First-principles data

[PET-MAD-S 1.6 (machine-learned potential)] HfSTe (P3m1), neutral S(Te) defect, 27 atoms per supercell, pure elements as reference (remark: doubtful: it includes the strain energy of another functional's geometry): E_f = -1.47 eV
[PBEsol] ordered Cd0.5Zn0.5In2O4 (F-43m), neutral V(In) defect, 28 atoms per supercell, pure elements as reference (remark: doubtful): E_f = 8.54 eV
[PBEsol] Ti2ZnSn (Pmmm), neutral V(Sn) defect, 32 atoms per supercell, pure elements as reference: E_f = 2.28 eV
[r2SCAN] BaTa3O6 (Cm), neutral O vacancy, 30-atom cell, from the pure elements (remark: doubtful: it includes the strain energy of another functional's geometry): E_f = 5.63 eV